Computed values

Task: estimate the r2SCAN+rVV10 result for LaBi2Sb in P4/mmm, #123.
Answer: atomic volume 30 Å³ per atom

Task: estimate the r²SCAN result for Y3RuPd2 in P4/mmm, #123.
Answer: atomic volume 21 Å³ per atom

Q: What does r2SCAN+U give for Na3Cr2VO6 in C2/m, #12?
A: The atomic volume is 10 Å³ per atom.

Task: estimate the r2SCAN+rVV10 result for C32H30Cl2N6Pd in C2, #5.
Answer: atomic volume 10 Å³ per atom

Task: estimate the r²SCAN result for Ag2GaS3 in Imm2, #44.
Answer: atomic volume 22 Å³ per atom

Task: estimate the r²SCAN result for MgTi5S10 in P-1, #2.
Answer: atomic volume 19 Å³ per atom

Task: estimate the r²SCAN result for LaAu5Al2 in Immm.
Answer: atomic volume 20 Å³ per atom

Q: What does r²SCAN give for La2CuZn4Si3 in P-4m2?
A: The atomic volume is 18 Å³ per atom.

Q: What does r²SCAN give for La2MgAg3Al4 in P-4m2, #115?
A: The atomic volume is 22 Å³ per atom.

Q: What does r²SCAN give for BaMgAl in I4/mmm, #139?
A: The atomic volume is 32 Å³ per atom.

Q: What does r²SCAN give for CoNiSn2 in P2/m, #10?
A: The atomic volume is 17 Å³ per atom.

Task: estimate the r2SCAN+rVV10 result for C15H16N2O2 in P21, #4.
Answer: atomic volume 9 Å³ per atom